formula; space group; functional; energy above competing phases [meV/atom]
monoclinic Li4SnS4 (lithium orthothiostannate); C2/c; r2SCAN; 66
NiMn2MoO6; R3; r2SCAN+U; 60